hybrid DFT (HSE06) gives O_i at the SiO<sub>2</sub>/GaN interface for both polarities of GaN (6.2 Å into the amorphous SiO2 from interface 1, the Ga face, (0001), of GaN against SiO2, bonded to 1 O + 1 Si at charge +1, bonded to 1 Ga + 1 Si at charge -2) (remark: one site in one model; its depth differs with its charge; this method missed its lab check; includes rebonding) an ε<sub>vert</sub>(+1→0) − E<sub>VBM</sub>(GaN) of 2.15 eV, a lattice relaxation energy following the vertical +1 → 0 transition of 2.14 eV and a mass-weighted displacement ΔQ between charge states +1 and 0 of 22.5 amu^½ Å.